{"compound": "[Ir(NH3)6]⁴⁺ in the aqueous phase", "system": "octahedral, doublet", "method": "B3LYP-D4/C-PCM with no outer waters", "shortest bond length from Ir to ammonia [Å]": 2.089, "longest bond length from Ir to ammonia [Å]": 2.097}